DFT results

At the HSE06 hybrid DFT level, a neutral S-on-Se antisite in Cd3ZnS3Se (Amm2) (32-atom cell, from the pure elements) shows a formation energy of -0.2 eV.